Simulation summary

r2SCAN with HSE06 band edges run on monoclinic Sr2BiScO6 [P21/c], point defect Sr_Sc, optimal growth conditions for forming the defect (remark: further charges may be stable) finished: formation energy with Fermi level in mid gap = 1.60 eV
r2SCAN with HSE06 band edges run on orthorhombic Ti3Sn7O20 [Cmmm], point defect Ti_Sn, growth environment most conducive to this defect, lattice site 2c (0.5, 0, 0.5) finished: formation energy with Fermi level in mid gap = 0.03 eV
r2SCAN+rVV10 with HSE06 band edges run on orthorhombic Sr3AlP3 [Cmce], point defect Fe_Al, optimal growth conditions for forming the defect finished: formation energy with Fermi level in mid gap = 0.38 eV
r2SCAN with HSE06 band edges run on Cu3PS4 [Pmn21], interstitial Li, in the growth that favours it most (remark: further charges may be stable) finished: formation energy with Fermi level in mid gap = 1.38 eV
r2SCAN+rVV10 with HSE06 band edges run on cubic Sm3Au3Bi4 [I-43d], point defect Bi_i, optimal growth conditions for forming the defect finished: formation energy with Fermi level in mid gap = 2.87 eV
r2SCAN with HSE06 band edges run on triclinic Ba2P2TeO9 [P-1], point defect F_O, 2i site, fractional coordinates 0.04, 0.71, 0.35, growth regime where this defect forms most readily (remark: further charges may be stable) finished: formation energy with Fermi level in mid gap = 0.73 eV
r2SCAN with HSE06 band edges run on marcasite-type ruthenium diantimonide, point defect Se_Sb, optimal growth conditions for forming the defect (remark: further charges may be stable) finished: formation energy with Fermi level in mid gap = 0.35 eV
r2SCAN with HSE06 band edges run on Li7TaO6 [R3], Li vacancy, site 9b at 0.02 0.73 0.56, in the growth that favours it most (remark: further charges may be stable) finished: formation energy with Fermi level in mid gap = -0.37 eV
r2SCAN+rVV10 with HSE06 band edges run on CdGaSbSe [R3m], Mg on Ga's site, in the growth that favours it most finished: formation energy with Fermi level in mid gap = 1.19 eV
r2SCAN with HSE06 band edges run on orthorhombic calcium thiosilicate (Ca2SiS4) [Pnma], point defect Si_i, optimal growth conditions for forming the defect finished: formation energy with Fermi level in mid gap = 3.21 eV
r2SCAN with HSE06 band edges run on PtSi3As2 [P1], interstitial H, in the growth that favours it most finished: formation energy with Fermi level in mid gap = 1.16 eV
r2SCAN with HSE06 band edges run on Sr2ZnS3 [Pnma], Sr vacancy, site 4c at 0.24 0.25 0.96, in the growth that favours it most (remark: further charges may be stable) finished: formation energy with Fermi level in mid gap = 0.56 eV
r2SCAN with HSE06 band edges run on tetragonal Ag2BeGeS4 [I-4], point defect Ge_Be, optimal growth conditions for forming the defect (remark: further charges may be stable) finished: formation energy with Fermi level in mid gap = 1.22 eV
r2SCAN+rVV10 with HSE06 band edges run on Cu2MoS4 [P-42m], P on S's site, in the growth that favours it most finished: formation energy with Fermi level in mid gap = 2.13 eV
r2SCAN with HSE06 band edges run on monoclinic Bi3InMo2O12 [C2/c], point defect H_i, optimal growth conditions for forming the defect finished: formation energy with Fermi level in mid gap = 0.19 eV
r2SCAN+rVV10 with HSE06 band edges run on β-GaS [P63/mmc], S vacancy, in the growth that favours it most finished: formation energy with Fermi level in mid gap = 1.59 eV
r2SCAN with HSE06 band edges run on cubic In7GeIrO8 [F-43m], point defect V_Ge, optimal growth conditions for forming the defect finished: formation energy with Fermi level in mid gap = 4.93 eV
r2SCAN+rVV10 with HSE06 band edges run on orthorhombic In4AsP3 [Amm2], point defect O_P, 4d site at (0, 0.25, 0.62), at the chemical potential limit giving the lowest defect formation energy finished: formation energy with Fermi level in mid gap = 1.50 eV
r2SCAN+rVV10 with HSE06 band edges run on tetragonal Ag2InAlTe4 [I-4], point defect V_Te, optimal growth conditions for forming the defect finished: formation energy with Fermi level in mid gap = 2.09 eV
r2SCAN with HSE06 band edges run on MgMo3S4 [P-1], Cl on S's site, site 2i at 0.21 0.67 0.2, in the growth that favours it most finished: formation energy with Fermi level in mid gap = 1.52 eV
r2SCAN with HSE06 band edges run on trigonal YSc2N3 [P-3m1], point defect V_N, Wyckoff position 1b at (0, 0, 0.5), most favourable chemical potential limit for the defect (remark: further charges may be stable; Its formation energy is below zero at every Fermi level, so either the crystal takes up this defect in bulk, or a competing phase that would limit it isn't listed) finished: formation energy with Fermi level in mid gap = -1.51 eV
r2SCAN with HSE06 band edges run on Li3HoSb2 [P-3m1], Mg on Li's site, site 2d at 1/3 2/3 0.15, in the growth that favours it most finished: formation energy with Fermi level in mid gap = 0.40 eV
r2SCAN with HSE06 band edges run on tetragonal CaZrV2O8 [I-4m2], point defect Cr_Zr, optimal growth conditions for forming the defect finished: formation energy with Fermi level in mid gap = 2.68 eV
r2SCAN+rVV10 with HSE06 band edges run on CuHgSeBr [Pmma], Li on Hg's site, site 2f at 0.25 0.5 0.72, in equilibrium with the phases into which the crystal would decompose (remark: further charges may be stable) finished: formation energy with Fermi level in mid gap = 0.80 eV